DFT results

Mg2Ti3O8 (P63mc, No. 186); r2SCAN meta-GGA; G 69.7 GPa; elastic modulus 181 GPa; Poisson's ratio σ 0.30; crystallographic density D_x 3.76 g/cm3; bulk modulus of elasticity 144 GPa; Ranganathan–Ostoja-Starzewski anisotropy index 1.2
CsHgAsSe3 (P21/c, No. 14); r²SCAN+rVV10; G 6.6 GPa; elastic modulus 17.4 GPa; Poisson's ratio σ 0.32; crystallographic density D_x 5.60 g/cm3; bulk modulus of elasticity 16.0 GPa; Ranganathan–Ostoja-Starzewski anisotropy index 5.3
hexagonal close-packed Al; r2SCAN meta-GGA; G 28.9 GPa; elastic modulus 78.2 GPa; Poisson's ratio σ 0.35; crystallographic density D_x 2.80 g/cm3; bulk modulus of elasticity 88.8 GPa; Ranganathan–Ostoja-Starzewski anisotropy index 0.76; vs experiment: Al (Fm-3m): shear modulus = 26 GPa (bulk), Young's modulus = 69 GPa (bulk), bulk modulus = 70 GPa (typical value); Al (phase not stated): Poisson's ratio = 0.34 (polycrystal, 73 K, annealed), density = 2.7 g/cm³ (4.2 K, 99.7% purity)
Na5Gd4Si4O16F (I-4, No. 82); r2SCAN meta-GGA; G 49.8 GPa; elastic modulus 130 GPa; Poisson's ratio σ 0.30; crystallographic density D_x 5.06 g/cm3; bulk modulus of elasticity 111 GPa; Ranganathan–Ostoja-Starzewski anisotropy index 0.09
rock-salt ScBi (Fm-3m); r²SCAN+rVV10; G 37.6 GPa; elastic modulus 94.8 GPa; Poisson's ratio σ 0.26; crystallographic density D_x 7.88 g/cm3; bulk modulus of elasticity 66.1 GPa; Ranganathan–Ostoja-Starzewski anisotropy index 1.0
ZnGaAlTe4 (I-4); r²SCAN+rVV10; G 23.0 GPa; elastic modulus 57.3 GPa; Poisson's ratio σ 0.25; crystallographic density D_x 5.28 g/cm3; bulk modulus of elasticity 37.5 GPa; Ranganathan–Ostoja-Starzewski anisotropy index 0.75
DyRh2Si2 (I4/mmm); r2SCAN meta-GGA; G 97.1 GPa; elastic modulus 244 GPa; Poisson's ratio σ 0.26; crystallographic density D_x 8.72 g/cm3; bulk modulus of elasticity 168 GPa; Ranganathan–Ostoja-Starzewski anisotropy index 0.23
Sc5Zn4In (P4/mmm, No. 123); r2SCAN meta-GGA; G 47.1 GPa; elastic modulus 118 GPa; Poisson's ratio σ 0.26; crystallographic density D_x 5.19 g/cm3; bulk modulus of elasticity 80.5 GPa; Ranganathan–Ostoja-Starzewski anisotropy index 1.5
Ti2TaSb (P4/mmm); r2SCAN meta-GGA; G 79.5 GPa; elastic modulus 201 GPa; Poisson's ratio σ 0.27; crystallographic density D_x 9.19 g/cm3; bulk modulus of elasticity 144 GPa; Ranganathan–Ostoja-Starzewski anisotropy index 0.24
InGa12Al6 (R-3m, No. 166); r2SCAN meta-GGA; G 19.7 GPa; elastic modulus 53.6 GPa; Poisson's ratio σ 0.36; crystallographic density D_x 5.25 g/cm3; bulk modulus of elasticity 61.9 GPa; Ranganathan–Ostoja-Starzewski anisotropy index 0.65
Sc2Rh3Zn2 (C2/m, No. 12); r2SCAN meta-GGA; G 49.6 GPa; elastic modulus 132 GPa; Poisson's ratio σ 0.33; crystallographic density D_x 8.04 g/cm3; bulk modulus of elasticity 123 GPa; Ranganathan–Ostoja-Starzewski anisotropy index 0.58
VRuRhIr (Pmmm, No. 47); r2SCAN meta-GGA; G 183 GPa; elastic modulus 458 GPa; Poisson's ratio σ 0.25; crystallographic density D_x 13.7 g/cm3; bulk modulus of elasticity 311 GPa; Ranganathan–Ostoja-Starzewski anisotropy index 0.64